| Compound | Symmetry | Theory | Mass density [g/cc] | Energy relative to competing phases [meV/atom] | Cohesive energy [eV atom⁻¹] |
|---|---|---|---|---|---|
| CsMgScSe2S | P21/m | r2SCAN+rVV10 | 3.77 | 54 | 4.30 |